First-principles data

AlAcSr(11-24) [P63/mmc] / r²SCAN / surface formation energy 0.7 J/m²
Cu2AgSbTe4(112) [I-42m] / r2SCAN+rVV10 / surface formation energy 0.4 J/m²
Ca6ZrO8 [Fm-3m], (100) surface / r²SCAN / surface formation energy 0.8 J/m²
BiNiO3 [P-1], (010) surface / r2SCAN+U+rVV10 (remark: may be polar) / surface formation energy 1.1 J/m²
GeC6As2H18Cl4 [P21/c], (11-1) surface / r2SCAN+rVV10 / surface formation energy 0.1 J/m²
MoRuP [Pnma], (210) surface / r²SCAN / surface formation energy 2.1 J/m²
UCdF6(100) [Fm-3m] / r2SCAN+rVV10 (remark: may be polar) / surface formation energy 0.8 J/m²
CdRh2Lu3(001) [P4/mmm] / r2SCAN+rVV10 / surface formation energy 1.3 J/m²
CuInSnSe4 [I-4], (101) surface / r2SCAN+rVV10 (remark: may be polar) / surface formation energy 0.6 J/m²
Ir2Rh(013) [Immm] / r²SCAN / surface formation energy 2.5 J/m²
MgZr2Be2 [P4/mbm], (110) surface / r²SCAN / surface formation energy 1.8 J/m²
Sn3InNb12(112) [Pmmm] / GGA-PBEsol / surface formation energy 2.1 J/m²
V8N(31-1) [C2/m] / r²SCAN / surface formation energy 2.9 J/m²
CoIn8P7F48(112) [P-1] / r²SCAN (remark: perhaps lowered by a distortion) / surface formation energy 0.1 J/m²
Mn2TeO6(210) [P42/mnm] / r2SCAN+rVV10 / surface formation energy 1.1 J/m²
SnMgLi2S4(010) [Pmn21] / r²SCAN / surface formation energy 0.2 J/m²